crystal	symmetry	system	functional	remark	result
gold indium germanide Au$_{8}$In$_{2}$Ge	No. 71	(001) facet, 17.7 Å film	DFT-LDA	-	D(E) averaged from about 0.2 eV below to about 0.2 eV above E$_{F}$ 0.330 states/eV per atom
Ta2Mo3S10	Cm	sheet, 1 layer	r²SCAN+D3(BJ)	-	D(E) averaged from about 0.2 eV below to about 0.2 eV above E$_{F}$ 0.308 states/eV per atom
Fe-Co-Ni compound FeCoNi	No. 62	(001) facet, 14.9 Å film	GGA-PBEsol	-	D(E) averaged from about 0.2 eV below to about 0.2 eV above E$_{F}$ 1.020 states/eV per atom; spin polarisation in the vicinity of the Fermi level -66.41 %; largest atomic spin magnetic moment 2.945 μ_B
Sr-Zn-Sn compound Sr$_{3}$Zn$_{2}$Sn$_{2}$	No. 71	(010) facet, 12.0 Å film	r²SCAN	doubtful	D(E) averaged from about 0.2 eV below to about 0.2 eV above E$_{F}$ 0.624 states/eV per atom
scandium tin bismuth nitride Sc$_{4}$SnBiN$_{2}$	No. 187	(11$\bar{2}$0) facet, 8.3 Å film	r²SCAN	-	D(E) averaged from about 0.2 eV below to about 0.2 eV above E$_{F}$ 0.630 states/eV per atom
Sc-Au-Ag-Ga compound Sc$_{4}$Au$_{2}$AgGa	No. 166	-	vdW-DF-C09	-	D(E) averaged from about 0.2 eV below to about 0.2 eV above E$_{F}$ 0.801 states/eV per atom
MoPt	Pmma	-	HSEsol	-	D(E) averaged from about 0.2 eV below to about 0.2 eV above E$_{F}$ 0.439 states/eV per atom; mean magnitude of the group velocity on the Fermi surface 5.610 10⁵ m/s
CaZn2Sb2	Amm2	-	optPBE-vdW	-	D(E) averaged from about 0.2 eV below to about 0.2 eV above E$_{F}$ 0.109 states/eV per atom
tetragonal HoPd2Si2	I4/mmm	-	GGA-PBEsol	doubtful	D(E) averaged from about 0.2 eV below to about 0.2 eV above E$_{F}$ 3.807 states/eV per atom; spin polarisation in the vicinity of the Fermi level -85.29 %
Y-Ti-Co compound YTi$_{2}$Co$_{2}$	No. 139	-	BEEF-vdW	-	D(E) averaged from about 0.2 eV below to about 0.2 eV above E$_{F}$ 0.868 states/eV per atom
rhodium germanide Rh$_{2}$Ge	-	film with its surfaces parallel to the (100) planes, about 11 Å thick, with Au for the outermost Rh	DFT-LDA	-	D(E) averaged from about 0.2 eV below to about 0.2 eV above E$_{F}$ 0.738 states/eV per atom
Sc-Bi compound Sc$_{5}$Bi	No. 65	(100) facet, 8.9 Å film	r²SCAN	-	D(E) averaged from about 0.2 eV below to about 0.2 eV above E$_{F}$ 1.626 states/eV per atom
Mg-Ta-Pt compound MgTaPt$_{2}$	-	film with its surfaces parallel to the (110) planes, about 12 Å thick, with Zn for the outermost Mg	GGA-PBEsol	-	D(E) averaged from about 0.2 eV below to about 0.2 eV above E$_{F}$ 0.590 states/eV per atom
vanadium ruthenium silicide V$_{5}$Ru$_{6}$Si	No. 65	(010) facet, 19.0 Å film	HSE	-	D(E) averaged from about 0.2 eV below to about 0.2 eV above E$_{F}$ 0.682 states/eV per atom
Sc-Ru-Co-Ga compound ScRu$_{2}$CoGa$_{4}$	No. 166	-	GGA-PBEsol	-	D(E) averaged from about 0.2 eV below to about 0.2 eV above E$_{F}$ 0.340 states/eV per atom; shear modulus (VRH average) 58.14 GPa; aggregate Young's modulus Y (VRH) 155.7 GPa; elastic stiffness constant C$_{11}$ 270.4 GPa; elastic stiffness constant C$_{12}$ 146.3 GPa; elastic stiffness constant C$_{13}$ 110.3 GPa
scandium aluminum oxide Sc$_{6}$Al$_{2}$O	No. 225	(111) facet, 5.1 Å film	r²SCAN+rVV10	-	D(E) averaged from about 0.2 eV below to about 0.2 eV above E$_{F}$ 1.203 states/eV per atom
SrIrNiSb2	P4/nmm	(100) surface, 13.6 Å film	HISS	-	D(E) averaged from about 0.2 eV below to about 0.2 eV above E$_{F}$ 0.448 states/eV per atom
yttrium nickel germanide YNiGe$_{3}$	No. 65	-	DFT-LDA	-	D(E) averaged from about 0.2 eV below to about 0.2 eV above E$_{F}$ 0.303 states/eV per atom
Ag-Cu compound Ag$_{5}$Cu$_{2}$	No. 139	(101) facet, 11.3 Å film	r²SCAN+SOC	-	D(E) averaged from about 0.2 eV below to about 0.2 eV above E$_{F}$ 0.266 states/eV per atom
gadolinium palladium antimonide GdPdSb$_{2}$	No. 129	(101) facet, 8.0 Å film	GGA-PBEsol	-	D(E) averaged from about 0.2 eV below to about 0.2 eV above E$_{F}$ 0.751 states/eV per atom; spin polarisation in the vicinity of the Fermi level -20.96 %; largest atomic spin magnetic moment 6.945 μ_B
V-Co-Ni compound V$_{3}$CoNi$_{2}$	No. 123	(101) facet, 9.8 Å film	HISS	-	D(E) averaged from about 0.2 eV below to about 0.2 eV above E$_{F}$ 0.543 states/eV per atom
Nb$_{2}$CuCS$_{2}$	No. 156	-	GGA-PBEsol	-	D(E) averaged from about 0.2 eV below to about 0.2 eV above E$_{F}$ 0.279 states/eV per atom
Ag-Cu compound Ag$_{5}$Cu$_{4}$	No. 164	-	r²SCAN+SOC	-	D(E) averaged from about 0.2 eV below to about 0.2 eV above E$_{F}$ 0.269 states/eV per atom
ditungsten boride(101)	No. 140	5.4 Å film	GGA-PBEsol	-	D(E) averaged from about 0.2 eV below to about 0.2 eV above E$_{F}$ 0.721 states/eV per atom